Simulation summary

| crystal | symmetry | system | method | remark | result | measured |
|---|---|---|---|---|---|---|
| CoCdO2 | R3m | - | GGA-PBE | not the ground state; doubtful | near-Fermi-level density of states (DOS, window half-width ≈ 0.2 eV) 0.258 states/eV per atom; spin polarization near the Fermi level -85.75 % | - |
| BiMnO3 | R3m | - | LDA+U | - | near-Fermi-level density of states (DOS, window half-width ≈ 0.2 eV) 0.120 states/eV per atom; spin polarization near the Fermi level 100 %; maximum spin magnetic moment on a single atom 3.896 μB | BiMnO3 (monoclinic perovskite, C2): ordered moment 3.2 μB (for Mn, 20 K, neutron powder diffraction) |
| B20 MnSi | - | ε_biax = -2.25% in the (001) plane, all other strains zero | GGA-PBEsol | - | near-Fermi-level density of states (DOS, window half-width ≈ 0.2 eV) 0.756 states/eV per atom; spin polarization near the Fermi level -19.52 %; maximum spin magnetic moment on a single atom 0.779 μB; energy relative to the unstrained structure 20.13 meV atom⁻¹; average in-plane stress (tensile positive) -13.54 GPa | unstrained MnSi (B20, P213): ordered moment 0.4 μB (for Mn, approximate, low-temperature helical phase) |
| Hf2VCN2 | Imm2 | -3% biaxial strain in the (010) plane | WC | not the ground state; doubtful | near-Fermi-level density of states (DOS, window half-width ≈ 0.2 eV) 0.479 states/eV per atom | - |